Calculated properties

compound	system	functional	remark	energy required for removal at the least strongly held site found, any ligands being taken from the surface [eV]
hydroxylated monoclinic HfO2(001) with 7.6 μ-OH per nm², after adsorbing 7.6 HF/nm²	removal of one surface atom as HfF4(g), 1.05 nm^2 surface supercell	r2SCAN+rVV10	not checked against measurements; a rebuilt layer, which a real surface needn't reach; an upper bound	6.20
bare Al(110) following hydrogen adsorption, 4.4 × 10¹⁴ cm⁻² H added	removal of one surface atom as AlH(g), 0.90 nm^2 surface supercell	rev-vdW-DF2//r2SCAN+rVV10	not checked against measurements; a rebuilt layer, which a real surface needn't reach; an upper bound	2.94
Si(100) slab with Cl surface coverage of 10.2 atoms per square nanometre, built from the bare p(2×2) surface with buckled dimers	removal of one surface atom as SiCl2(g), 1.18 nm^2 surface supercell	rev-vdW-DF2//r2SCAN+rVV10	not checked against measurements; a rebuilt layer, which a real surface needn't reach; an upper bound	1.57
initially bare anatase TiO2(101), after adsorbing 3.4 HF per nm²	removal of one surface atom as H2O(g), 1.16 nm² cell	rev-vdW-DF2//r2SCAN+rVV10	not checked against measurements; a rebuilt layer, which a real surface needn't reach; an upper bound	1.00
bare Cu(100) following hydrogen adsorption, 15.8 × 10¹⁴ cm⁻² H added	removal of one surface atom as CuH(g), 1.01 nm^2 surface supercell	RPBE//r2SCAN+rVV10	not checked against measurements; a rebuilt layer, which a real surface needn't reach; an upper bound	2.23
initially bare Ir(100), after adsorbing 3.4 H per nm²	removal of one surface atom as Ir(g), 1.18 nm² cell	r2SCAN+rVV10	not checked against measurements; an upper bound	8.88
initially bare C-type (bixbyite) Y2O3(111) after HF adsorption to a surface coverage of 9.3 per square nanometer	removal of one surface atom as H2O(g), 1.94 nm^2 surface supercell	RPBE//r2SCAN+rVV10	not checked against measurements; a rebuilt layer, which a real surface needn't reach; an upper bound	0.57
2×1-reconstructed Si0.5Ge0.5(100) surface, one H on each dimer atom, after it has adsorbed 4.9 HCl per nm²	removal of one surface atom as SiCl4(g), 1.23 nm^2 surface supercell	rev-vdW-DF2//r2SCAN+rVV10	not checked against measurements; a rebuilt layer, which a real surface needn't reach; an upper bound; one random arrangement of the alloy	1.35
bare TiN(100) following fluorine adsorption, 11.2 × 10¹⁴ cm⁻² F added	removal of one surface atom as NF3(g), 0.71 nm^2 surface supercell	rev-vdW-DF2//r2SCAN+rVV10	not checked against measurements; an upper bound; the slab may be too thin	12.20
w-ZnO(10-10) (wurtzite) following HCl adsorption on the clean surface to θ = 3.0 nm⁻²	removal of one surface atom as ZnCl2(g), 1.34 nm^2 surface supercell	rev-vdW-DF2//r2SCAN+rVV10	not checked against measurements; an upper bound	3.14
HF-adsorbed β-Ga2O3(010) (rearranged, initially clean, 10.2 molecules/nm²)	removal of one surface atom as H2O(g), 1.37 nm^2 surface supercell	HSE06//r2SCAN+rVV10	not checked against measurements; a rebuilt layer, which a real surface needn't reach; an upper bound	1.16
restructured a-InGaZnO4 with OH groups after adsorption of 5.2 HCl molecules per nm²	removal of one surface atom as GaCl3(g), 1.16 nm^2 surface supercell	rev-vdW-DF2//r2SCAN+rVV10	not checked against measurements; a rebuilt layer, which a real surface needn't reach; an upper bound; one patch of a glass that a learned potential made	4.11
structurally rearranged NH2- and NH-functionalized amorphous Si3N4 that has adsorbed 0.9 HF molecules per square nanometer	removal of one surface atom as NH3(g), 1.16 nm^2 surface supercell	RPBE//r2SCAN+rVV10	not checked against measurements; a rebuilt layer, which a real surface needn't reach; an upper bound; one patch of a glass that a learned potential made	2.50
initially bare RuAl(110), after adsorbing 4.0 Cl per nm²	removal of one surface atom as Ru(g), 1.00 nm² cell	r2SCAN+rVV10	not checked against measurements; an upper bound; r2SCAN+rVV10's magnetism here may be an artefact	7.09
GaN(0001) surface precovered with 3/4 ML OH and 1/4 ML H2O atop Ga, with 7.6 HCl per nm² then adsorbed	removal of one surface atom as NH3(g), 1.05 nm^2 surface supercell	HSE06//r2SCAN+rVV10	not checked against measurements; a rebuilt layer, which a real surface needn't reach; an upper bound; the polar slab has an unscreened field; the starting surface has a lower form	1.52
initially bare InP(110), after adsorbing 8.2 HCl per nm²	removal of one surface atom as InCl3(g), 1.47 nm² cell	HSE06//r2SCAN+rVV10	not checked against measurements; a rebuilt layer, which a real surface needn't reach; an upper bound	1.57